SiH3OC(CH3)(CHC(CH3)(O))* → acac* + SiH3* on Rh(111), acac: acetylacetonate by optB88-vdW//rev-vdW-DF2 (remark: the same calculation in rev-vdW-DF2 missed its lab check; the barrier may be far too high, as the path may not begin at the reactant's lowest pose; it probably has a faster way to split; no saddle was found on the path; a reactant or product has no intact minimum; further bonds break past the saddle) -> E_a,app along the proposed path (gas-phase reactant as reference) -1.02 eV
hydroxylated monoclinic ZrO2 (-111) surface with a bridging OH density of 4.5 nm⁻², reaction O-H* + Zr(NMe2)4 → O-Zr(NMe2)3* + HNMe2 (Zr(NMe2)4 = tetrakis(dimethylamido)zirconium) at a full inhibitor layer of bis(dimethylamino)dimethylsilane (bound by SiMe2(NMe2)2 + H* → SiC4H12N* + C2H7N; 2.3 per nm²), less one molecule per cell,, 1.33 nm² cell, gas at 10 Pa by transition-state theory on ωB97M-V//r²SCAN+rVV10 (remark: not checked against measurements; with estimated vibrations) -> log10 of net reaction events per site per second at 150 °C, disregarding competing reactions 4.2, log10 of net reaction events per site per second at 250 °C, disregarding competing reactions 4.1, log10 of net reaction events per site per second at 350 °C, disregarding competing reactions 4.1
clean Cu(111) vs. amorphous SiO2 with 4.1 OH/nm², initial uptake of (cyclopentadienyl)tris(dimethylamido)hafnium with no inhibitor, precursor at 10 Pa by transition-state theory on optB88-vdW//r²SCAN+rVV10 (no better than guessing on published processes) (remark: r2SCAN+rVV10 missed its lab check on sticking probabilities; first steps on ideal surfaces, not a film's selectivity; one patch of a glass that a learned potential made; the slab has a lower form; this approach missed its lab check on selectivity; uptake on Cu(111) may be too high) -> log10 of the ratio of the uptake rate on Cu(111) to that on SiO2 at 150 °C -0.1, log10 of the ratio of the uptake rate on Cu(111) to that on SiO2 at 250 °C -0.8, log10 of the ratio of the uptake rate on Cu(111) to that on SiO2 at 350 °C -1.6
isolated W adatom on Mo(110) whose top layer contains In at a fraction of 1/4 by DFT-PBEsol (remark: the same calculation in r2SCAN+rVV10 missed its lab check on metal adatoms; the added element's arrangement is assumed) -> ΔE_ads from the free atom (negative = exothermic) -7.045 eV
Ag6 cluster on Ru(0001), lowest form found, unreacted with the surface by r²SCAN+rVV10 (remark: this method missed its lab check; the program warned about an electronic state) -> island binding energy per atom with respect to well-separated adatoms (> 0 if bound) 0.20 eV, energy required to detach a single atom from the cluster onto the bare surface as an isolated adatom 0.31 eV, E_form per atom (vs. bulk metal) -0.04 eV, per-atom atomization energy of the supported cluster, to free atoms and the bare surface 3.21 eV, fragmentation energy into adsorbed clusters of 4 and 2 atoms 0.48 eV, fragmentation energy into adsorbed clusters of 3 and 3 atoms 0.46 eV
Mo3Si (Pm-3n), Co-for-Si substitution by PBEsol + defect scattering theory (remark: not checked against measurements; it's magnetic in only some functionals) -> specific residual resistivity (dilute limit) 19.7 μΩ cm per at.%
regular Al-Sn bond near the interface of amorphous Al2O3 on SnO(001), 0.7 Å into the SnO from interface 1, total charge 0, reaction: Al-Sn + H2O → Al-OH + H-Sn by r²SCAN+rVV10 (remark: one path at one site in one model; an end point may not be fully relaxed; the reactants have a lower arrangement; only H's modes are counted; not checked against measurements) -> ZPE correction to E_a,fwd with ordinary hydrogen (protium) -0.168 eV, ZPE(TS) − ZPE(initial state), D isotope -0.119 eV, zero-point energy correction to the reverse barrier for hydrogen -0.067 eV, ZPE(transition state) − ZPE(final state) for deuterium -0.047 eV, ZPE correction to the reaction energy (H) -0.101 eV, ZPE correction to ΔE_rxn with D in place of H -0.072 eV
an isolated pair of neutral Ca atoms, lowest electronic state found, spin-unrestricted by scalar-relativistic PBE0 (remark: unlike r2SCAN's) -> N↑ − N↓ at 0.25 Å separation 0.00, N↑ − N↓ at 0.35 Å separation 0.00, N↑ − N↓ at 2.6 Å separation 0.00
one adsorbed Cu atom at a B-type step (triangular microfacet) of Cu(111) with an alternating Cu–Ni step edge by transition-state theory on RPBE with r²SCAN+rVV10's prefactor (remark: the same calculation in r2SCAN+rVV10 missed its lab check on barriers; the added element's arrangement is assumed; only a scale, as the barrier is under 3 kT) -> hop frequency per pathway on the terrace at 25 °C 1.5e+11 s⁻¹, hop frequency per pathway on the terrace at 100 °C 2.6e+11 s⁻¹, hop frequency per pathway on the terrace at 250 °C 4.6e+11 s⁻¹, hop frequency per pathway on the terrace at 400 °C 6.3e+11 s⁻¹
low-density amorphous InGaZnO4 (5.53 g/cm³), O atom (bonded to 2 In and 1 Ga; 2.97 Å from the defect) at interstitial H (charge -1; as a hydroxyl; nearest metals Zn at 2.6 Å, In at 2.8 Å, Ga at 2.9 Å, Ga at 2.9 Å and In at 3.1 Å) by DFT (r2SCAN) (remark: such values missed their lab check; a learned potential made the glass; it may ionize in a larger cell; metals trap two of the electrons, and in HSE06 such forms are almost never as stable as charge +1) -> ¹⁷O quadrupole coupling constant (C_Q) 4.77 MHz, quadrupolar asymmetry parameter η_Q 0.47
gas-phase reaction MoO2Br2 + Si(NH2)(OSiH3)3 → MoO2(NHSi(OSiH3)3)Br + HBr, second reactant: a molecular model of an amino group on oxide; surface modeled: silicon oxynitride by transition-state theory with Eckart tunneling on PW6B95-D3(BJ)//ωB97X-D3(BJ) (remark: not checked against measurements; another of the model's groups binds in the highest saddle, which may lie too low) -> log10 rate constant (cm3 molecule-1 s-1, 100 °C, high-P limit) -22.7, log10 rate constant (cm3 molecule-1 s-1, 200 °C, high-P limit) -21.6, log10 rate constant (cm3 molecule-1 s-1, 300 °C, high-P limit) -20.9, log10 rate constant (cm3 molecule-1 s-1, 400 °C, high-P limit) -20.3
amorphous In-Ga-O with In:Ga = 1:1, In atom (neighbours O at 2.12, 2.13, 2.18, 2.19 and 2.29 Å; nearest metal Ga at 3.06 Å; 5.94 Å from the defect) at an O vacancy holding one H (charge 0; as H on metal; the missing O was bonded to 3 In; nearest metals In at 1.9 Å, In at 2.1 Å, Ga at 3.2 Å, In at 3.3 Å and In at 3.5 Å) by LAK on r²SCAN geometries (remark: a learned potential made the glass; it may ionize in a larger cell; this form is never the stable one in HSE06) -> s-projected atomic spin population (PAW sphere) 0.003 electrons, p-projected spin density integrated over the atomic PAW sphere 0.000 electrons, local d spin magnetization in the PAW sphere 0.000 electrons